DFT results

[r²SCAN+rVV10] non-crystalline Te0.67Ga0.19Ge0.14 (remark: a learned potential made the glass): density = 5.392 g/cm³, Young's modulus = 24.4 GPa, mean coordination = 2.89, mean bond length = 2.684 Å, formation energy = -0.109 eV/atom
[r²SCAN+rVV10] non-crystalline Hf0.51Sr0.34La0.15O1.58 (remark: a learned potential made the glass): density = 7.017 g/cm³, Young's modulus = 88.0 GPa, mean coordination of the cations = 6.20, mean bond length = 2.317 Å, formation energy = -3.60 eV/atom
[r²SCAN+rVV10] amorphous Hf75Al25 oxynitride with 28% N (remark: a learned potential made the glass): density = 8.575 g/cm³, Young's modulus = 159 GPa, mean coordination of the cations = 5.69, mean bond length = 2.069 Å, formation energy = -3.01 eV/atom
[r2SCAN meta-GGA] a-Fe0.69P0.24Co0.07 (remark: a learned potential made the glass): density = 7.102 g/cm³, mean coordination = 12.1, mean bond length = 2.551 Å, formation energy = -0.142 eV/atom